| crystal | system | functional | remark | result |
|---|---|---|---|---|
| C2H6* on W(110) | - | r2SCAN+rVV10//rev-vdW-DF2 | the same calculation in rev-vdW-DF2 missed its lab check | E_ad (negative = bound) -0.32 eV; ΔE_form (ref. CH4(g) and H2(g)) 0.49 eV |
| SiCl2/CoSi2(111) (Si-terminated) | - | optB88-vdW//rev-vdW-DF2 | the same calculation in rev-vdW-DF2 missed its lab check | E_ad (negative = bound) -2.19 eV; formation energy taking HCl(g), SiH4(g) and H2(g) as reference states -2.44 eV |
| atomic O adsorbed on hydroxylated monoclinic HfO2(001), with 7.6 bridging OH per nm² | areal density of adsorbates: 0.95 nm⁻² | ωB97M-V//r2SCAN+rVV10 | not checked against measurements | energy of adsorption, negative when adsorption is favorable -2.21 eV; adsorption energy with respect to 1/2 O2(g) 0.47 eV |
| Ta(NtBu)(NEt2)3 adsorbed on β-Si3N4(0001) with 6.0 NH2 and 6.0 NH per nm² | 0.67 intact molecules per nm² | r2SCAN+rVV10 | not checked against measurements | energy of adsorption, negative when adsorption is favorable -0.98 eV |